We ran r2SCAN+D4+SOC on La2S2Se (Immm) and found that its average volume per atom is 33.1 A^3/atom.

When ordered MgSnSe1.5Te0.5 (Cm) (-1% biaxial strain in the (100) plane) is calculated with PET-OMat-S (machine-learned potential), the average volume per atom is 25.8 A^3/atom.

We ran HSEsol on SrCaS4 (P2/c) and found that its average volume per atom is 24.0 A^3/atom.

When Ti3Pt2Ga (P4/mmm) is calculated with r2SCAN+SOC, the average volume per atom is 15.3 A^3/atom.